Compound; System; Theory; Remark; Result
the gas-phase ligand exchange PtCl2(CO)2 + Si2H6 → PtHCl(CO)2 + SiH3SiH2Cl; -; PBE0-D3(BJ) on a saddle from the learned potential OrbMol-v2; "not checked against measurements; DFT didn't confirm this saddle"; singlet transition-state energy without ZPE relative to the free reactants 91.1 kJ/mol
amorphous TaN with one Ta atom replaced by K; mean over sites; r2SCAN; "not checked against measurements; a learned potential made the glass"; substitution energy with bulk K and bulk Ta as reference states 3.33 eV
diamond-cubic germanium; Sn substitutional (SnGe), neutral; r2SCAN; -; distance of the tin atom from its nominal lattice position 0.00 Å
protonolysis reaction WF6 + (CH3)2NNH2 → W(CH3N(CH3)NH)F5 + HF in the gas phase; -; ωB97M-V//ωB97X-D3(BJ); -; "Eckart tunnelling correction κ for the highest-energy TS at 100 °C 1.6; Eckart tunnelling correction κ for the highest-energy TS at 200 °C 1.3; Eckart tunnelling correction κ for the highest-energy TS at 300 °C 1.2; Eckart tunnelling correction κ for the highest-energy TS at 400 °C 1.2"
oxidative addition Pt(CH2CHCH2)2(g) + NH3(g) → PtH(CH2CHCH2)2(NH2)(g); -; PBE0-D3(BJ)//ωB97X-D3(BJ); the same calculation in ωB97M-V missed its lab check on transition metals' reaction enthalpies; ΔH_rxn at 298 K 124.8 kJ/mol
diamond cubic elemental silicon; C–In complex (C_i–In_Si), charge 0, spin 1/2, about Cs symmetry, nucleus: Si with 4 Si at 2.32 to 2.36 Å, 3.36 Å from the atom with the most spin, mean of 2 alike; DD-PBE0 on HSE06 geometries; sensitive to the k-mesh; N↑ − N↓ in the atom's Voronoi cell 0.040 electrons
O2CH⁻ + Al DEA channel of gaseous Al(O2CH); -; B2GP-PLYP-D3(BJ)//ωB97X-D3(BJ); not checked against measurements; thermodynamic energy threshold E_thr at 0 K 1.88 eV
the gas-phase ion-pair formation e⁻ + 1-C4H8 → CH3CHCHCH2⁺ + H⁻ + e⁻; parent molecule: 1-butene; B2GP-PLYP-D3(BJ)//ωB97X-D3(BJ); not checked against measurements; thermodynamic energy threshold E_thr at 0 K 10.27 eV
gaseous Ir(O)H2⁺; triplet, cation of: dihydridooxoiridium; ωB97M-V//ωB97X-D3(BJ); the singlet is spin-contaminated, so the true gap is probably about twice this; ΔE(triplet → singlet) excluding zero-point energy 0.36 eV
gas-phase reaction WO2Cl2 → WO2Cl + Cl; -; a collision-limit estimate on ωB97M(2)//PBE0-D3(BJ); not checked against measurements; "log₁₀ of the upper-bound high-pressure-limit rate coefficient in s⁻¹ at 200 °C -31.8; log₁₀ of the upper-bound high-pressure-limit rate coefficient in s⁻¹ at 300 °C -23.2; log₁₀ of the upper-bound high-pressure-limit rate coefficient in s⁻¹ at 400 °C -17.2"
amorphous SiO2 containing one OH for every six silicon atoms (simulated as Si36O75H6); reaction Si-OH + HF → Si-F + H2O of one molecule with one Si-OH bond, at one 1.6 Å bond picked for a low product, with the attacked Si bonded to 4 O, and the leaving O to 1 H and 1 Si at an angle of 118° to the bond; r²SCAN on r²SCAN+rVV10 geometries; "the same calculation in r2SCAN+rVV10 missed its lab check on reaction energies; the glass is a bond-switching model"; net reaction energy (zero at infinitely separated molecule and glass, byproduct evolved as free gas, exothermic negative) -0.43 eV
interstitial hydrogen near the interfaces of SiO2 with the two polar faces of GaN; 5.0 Å into the GaN from interface 1, the Ga face, (0001), of GaN against SiO2, bonded to 1 N at charge +1, bonded to 3 Ga at charge -1; HISS; "one site in one model; shallow levels aren't counted"; "stable charge state at the VBM of GaN 1 e; stable charge state for the Fermi level at the GaN conduction band minimum -1 e"